AgPt₂Ga (space group I4/mmm) by r²SCAN -> volume 15 Å³ per atom
In2NP (space group Pmc21) by MACE-MPA-0 (machine-learned potential) -> formation energy 0.0 eV per atom
CBrN (space group Pmmn), at 8 GPa by r2SCAN+D3(BJ) -> lowest optical phonon at the zone centre (negative if imaginary) 92.40 cm⁻¹
HgTlAlSeTe₃ (space group P1) by PET-OMAD-S (machine-learned potential) (remark: without LO-TO splitting) -> highest zone-center phonon frequency 335 cm⁻¹
YTiCu₂ (space group P4/mmm), constrained to the YTiRu₂ lattice by HSE12s -> density of states within about 0.2 eV of the Fermi level 0.519 states/eV per atom, spin polarisation near the Fermi level -9.13 %, largest spin moment on one atom 1.151 μB
SrAl₂Te₄ (space group I422) by r²SCAN -> formation energy -1.0 eV per atom
TaNbW₂C₂ (space group P3m1) by DFT-LDA (remark: doubtful: it includes the strain energy of another functional's geometry) -> formation energy -0.4 eV per atom
Pd₅Pt (space group P4/mmm), constrained to the Pd₅Ni lattice by HSE -> lowest optical phonon at the zone centre (negative if imaginary) 64.98 cm⁻¹
Hf₄AlC₂As (space group P6̄m2) by r²SCAN -> resistivity at 300 K 28 μΩ cm
Fe₅SiAs (space group P4/mmm), (001) biaxial strain, ε = -2% by GGA-PBEsol (remark: without LO-TO splitting) -> highest zone-center phonon frequency 338 cm⁻¹
Ga₃N₂P (space group I4̄m2) by PET-OMAD-S (machine-learned potential) -> formation energy -0.4 eV per atom
Nb4CN (space group P-3m1) by HSE -> formation energy -0.8 eV per atom
Ba₂Ag₂Al (space group Immm) by HSE12s -> calculated band gap 0.0 eV
AgGaGeO₄ (space group I4̄) by GGA-PBEsol -> bulk modulus 73 GPa
FeCo2PdN (space group P4/mmm), +2.25% shear strain between [110] and [001] by PBEsol+DMFT -> largest lasting moment of a d shell in the paramagnet 2.514 μB, largest instantaneous moment of a d shell 2.760 μB
Ga₃AlN₂Sb₂ (space group P3m1) by DFT-LDA -> formation energy -0.4 eV per atom
In₃GaNAs₃ (space group P3m1) by r²SCAN -> lowest optical phonon at the zone centre (negative if imaginary) 36.52 cm⁻¹
Sr₂NiO₂F₂ (space group I4/mmm) by MS-B86bl -> density of states within about 0.2 eV of the Fermi level 0.279 states/eV per atom, spin polarisation near the Fermi level -65.05 %, largest spin moment on one atom 0.898 μB
SrSnO₃ (strontium stannate) (space group C2/m) by vdW-DF -> formation energy -2.3 eV per atom
ZrRuBr₆ (space group P31m), constrained to the ZrRuI₆ lattice by r2SCAN+rVV10 -> calculated smallest direct gap 1.702 eV
chalcopyrite CuBSe₂ (space group I4̄2d), (100) biaxial strain, ε = -1.5% by HSE -> lattice constant c 9.435 Å, density 5.774 g/cm³, mean distance to the nearest neighbour 2.149 Å, shortest distance from Se to its first shell of neighbours 2.063 Å, longest distance from Se to its first shell of neighbours 2.073 Å, strain normal to the (100) plane 1.432 %
rock-salt TaC (space group Fm-3m), +3% uniaxial strain along [111], other dimensions held by DFT-LDA (remark: without LO-TO splitting) -> highest zone-center phonon frequency 541 cm⁻¹
HgP₂ (space group P3̄m1) by DFT-LDA (remark: doubtful: it relaxed to a cell whose proportions differ from the given one's by over 8%) -> density of states within about 0.2 eV of the Fermi level 0.180 states/eV per atom, mean Fermi velocity 6.667 10⁵ m/s, shear modulus (Hill average) 12.33 GPa, Young's modulus (Hill average) 33.13 GPa, elastic constant C11 121.4 GPa, elastic constant C12 28.65 GPa
HgYOSe (space group C2) by MACE-MPA-0 (machine-learned potential) (remark: doubtful) -> lowest optical phonon at the zone centre (negative if imaginary) 12.83 cm⁻¹